DFT results

Al2ZnZr (P4/mmm, tetragonal) / isotropic Eliashberg theory in r2SCAN / superconducting critical temperature T_c (isotropic Migdal–Eliashberg, r2SCAN, with any spin–orbit coupling correction): 0.0 K